Computed values

crystal	symmetry	case	lab value	method	remark	result
tetragonal Na3NO3	I4cm, No. 108	fluorine dopant on an oxygen site (FO) (2-fold site), 8.33% F substitution	-	r2SCAN+D3(BJ)	-	net spin moment of the cell 1 μB; largest spin moment on one atom 0.555 μB
SrScSi4	I-4m2	-	-	PET-OMat-S (machine-learned potential)	-	formation energy -0.29 eV/atom
rhombohedral Cs6OCl4	R-3c, No. 167	tellurium dopant on a chlorine site (TeCl) (8-fold site), 1 in every 16 substituted	-	PBEsol	-	net spin moment of the cell 1 μB; largest spin moment on one atom 0.234 μB
rhombohedral In4GaP5	R3m, No. 160	-	-	PBEsol	-	formation energy -0.23 eV/atom
rhombohedral Al5P3N2 (11-20) surface	R3m, No. 160	5.4 Å thick film	-	PBEsol	-	electron affinity 4.57 eV
HgTe	F-43m	-	bulk modulus = 42.3 GPa (zincblende)	r²SCAN	-	bulk modulus 40 GPa
cubic LiF	Fm-3m, No. 225	-	band gap = 13.6 eV (direct)	HSE06@PBE	-	calculated smallest direct gap 11.54 eV
rocksalt SnTe (001) surface	Fm-3m, No. 225	6.3 Å thick film	SnTe (cubic, Fm-3m): electron affinity = 4.5 eV (298 K)	LDA	-	electron affinity 3.66 eV
tetragonal Bi2Pd	-	neutral bismuth antisite on the palladium site (BiPd), 27-atom supercell at -1.2% (001) epitaxial strain	-	r2SCAN+SOC	-	density of states within about 0.4 eV of the Fermi level 0.447 states/eV per atom
monoclinic SnSSe	Cm, No. 8	ultrathin sheet, 1 layer thick	-	PBE+D3(BJ)	doubtful	ionization potential 6.09 eV
orthorhombic IrPtGeSi	Pmn21, No. 31	-	-	optB88-vdW	doubtful: it includes the strain energy of another functional's geometry	formation energy -0.48 eV/atom
K3RbSeS4	R3m	-	-	PBE	-	calculated band gap 1.34 eV